Simulation summary

Compound & Case & Functional & Remark & Initial-state C 1s binding-energy shift from the perfect crystal (mean over 2 atoms 2.6 Å from the defect's centre, the lower in value of 2 sorts there) [eV] & Initial-state C 1s binding-energy shift from the perfect crystal (mean over 2 atoms 2.6 Å from the defect's centre, the higher in value of 2 sorts there) [eV] & Initial-state C 1s binding-energy shift from the perfect crystal (one atom 3.4 Å from the defect's centre) [eV] & Initial-state C 1s binding-energy shift from the perfect crystal (mean over 2 atoms 4.0 Å from the defect's centre) [eV] \\
\hline
4H-carborundum & O interstitial defect complexed with Si on the C site, 4H phase, q = -2, C lattice site with 4 C–Si distances of 1.88–1.90 Å & DFT (r2SCAN) & such values missed their lab check & -1.45 & -1.10 & -1.44 & -0.56 \\